Calculated properties

We ran GGA-PBEsol on the band of the O-H stretch of OH bonded to Si (one mode per cell) at the reacting site before the step O-H* + SiMe3(NMe2) → O-SiMe3* + HNMe2 on dried amorphous SiO2, with strained, exposed Si and 1.4 free OH per nm² (1.5 nm² cell) (remark: not checked against measurements; one small patch, and a learned potential made the glass; rough, from few k-points) and found that its in-plane infrared intensity Ix + Iy per cell is 100 km/mol.

We ran r²SCAN+rVV10 on the band of the antisymmetric deformation of SiH3 bonded to Si (2 modes per cell) at the reacting site after the step SiH4(g) → SiH3* + H* (at the two atoms of one dimer (bare Si and bare Si)) on clean Si0.75Ge0.25(001)-2×1 (2.4 nm² cell) (remark: not checked against measurements; this method's intensities are noisy on Si and Ge, and weak ones by twofold or more; the product may have lower forms) and found that its infrared intensity per cell for polarization perpendicular to the surface is 6.3 km/mol.

We ran GGA-PBEsol on the band of the scissor of NH2 bonded to Si (4 modes per cell) at the reacting site before the step N-H* + Hf(MeCp)2Me(OMe) → N-Hf(MeCp)2(OMe)* + CH4 on β-Si3N4(0001) with 6.0 NH2 and 6.0 NH per nm² (1.5 nm² cell) (remark: not checked against measurements) and found that its infrared intensity per cell for polarization perpendicular to the surface is 120 km/mol.

We ran GGA-PBEsol on the band of the rock of CH3 bonded to N (the 3rd highest in wavenumber of 3 such; 2 modes per cell) at the reacting site after the step SiMe3(NMe2) → SiMe3* + NMe2* on bare Si(100), with buckled dimers (p(2×2)) (1.2 nm² cell) (remark: not checked against measurements; the product may have lower forms) and found that its infrared intensity per cell for polarization perpendicular to the surface is 0.4 km/mol.

We ran GGA-PBEsol on the band of the bend of OH bonded to two Al (the 2nd highest in wavenumber of 3 such; 2 modes per cell) at the reacting site before the step O-H* + SiMe3(NMe2) → O-SiMe3* + HNMe2 on hydroxylated α-Al2O3(0001), with 15.3 bridging OH per nm² (1.4 nm² cell) (remark: not checked against measurements; less sure, as it couples to atoms that were held; rough, from few k-points) and found that its in-plane infrared intensity Ix + Iy per cell is 320 km/mol.

When the band of the symmetric Mo-F stretch of F bonded to three Mo (one mode per cell) at the reacting site before the step F* + H* → HF (earlier: HF dissociates at a bond to H) on bare Mo(110) surface (cell area 1.1 nm²) is calculated with GGA-PBEsol (remark: not checked against measurements), the infrared intensity per cell for polarization perpendicular to the surface is 2.6 km/mol.

We ran rev-vdW-DF2 on the band of the Hf-O stretch of OH bonded to Hf (one mode per cell) at the reacting site before the step O-H* + Hf(OMe)4 → O-Hf(OMe)3* + MeOH on hydroxylated m-HfO2(-111) (2.3 terminal OH and 2.3 μ-OH per nm²) (cell area 1.3 nm²) (remark: not checked against measurements; less sure, as it couples to atoms that were held) and found that its infrared intensity per cell for polarization perpendicular to the surface is 25 km/mol.

When the band of the umbrella of CH3 bonded to C (mixed with the wag of CH2 bonded to C and N; 4 modes per cell) at the reacting site after the step N-H* + Hf(NEtMe)4 → N-Hf(NEtMe)3* + HNEtMe on AlN(10-10) fully covered with Al–NH2 and N–H groups (one adsorbate per top-layer Al or N) (cell area 0.9 nm²) is calculated with rev-vdW-DF2 (remark: not checked against measurements; the product may have lower forms), the infrared intensity per cell for polarization perpendicular to the surface is 1.2 km/mol.